Computed values

ScTi5Te2 (space group P-4m2) | DFT (PBE) | average volume per atom 18 Å³/atom
MgWRu$_{8}$ (space group Amm2) | r2SCAN meta-GGA | calculated band gap E$_{g}$ 0.0 eV
RbCl$_{3}$ (space group P4/mmm) | r2SCAN+rVV10 | volumetric mass density 2.03 g/cm^3 | E$_{coh}$ per atom 2.39 eV atom⁻¹
HfVCN (space group P4/nmm) | r2SCAN meta-GGA | shear modulus 170 GPa | Young modulus 421 GPa
KNi$_{2}$In$_{9}$ (space group P6/mmm) | DFT (PBE) | calculated band gap E$_{g}$ 0.0 eV
Zr$_{9}$O (space group C2/m) | r2SCAN meta-GGA | average volume per atom 21 Å³/atom
KNO$_{2}$ (potassium nitrite) (space group P2$_{1}$/c) | HSE06 hybrid DFT | calculated smallest valence-to-conduction band separation at the same k-point 4.56 eV
K3TaSe6 (space group C2) | PET-MAD, harmonic (on a structure that the potential relaxed and DFT didn't) | lowest Γ-point optical phonon frequency from a machine-learned potential (negative if imaginary) 27 cm^-1 | maximum phonon frequency at Γ from a machine-learned interatomic potential (no NAC) 298 cm^-1 | lowest cell-doubling zone-boundary phonon frequency (MLIP, imaginary modes shown as negative) -16 cm^-1 | MLIP minimum phonon frequency ω$_{min}$ (negative if imaginary, otherwise 0) -16 cm^-1 | maximum phonon frequency (machine-learning potential) 298 cm^-1
orthorhombic ferric molybdate | a learned potential, quasi-harmonic to first order, on a structure that the potential relaxed and DFT didn't | thermal expansion coefficient along the c axis at 300 K from a machine-learned potential -5.8 ×10⁻⁶ K⁻¹; vs observed: linear thermal expansion coefficient = -14.82 10⁻⁶/K (orthorhombic, above the phase transition, bulk dilatometric value, thermodilatometry)
Ti$_{2}$Nb$_{4}$HgZn (space group Pmmm) | r2SCAN meta-GGA | average volume per atom 17 Å³/atom
RbMnF$_{6}$ (space group P$\bar{1}$) | r2SCAN+U | ΔE$_{f}$ -2.4 eV atom⁻¹
MnRh3Si2 (space group P21/m) | r2SCAN meta-GGA | shear modulus 67 GPa | Young modulus 179 GPa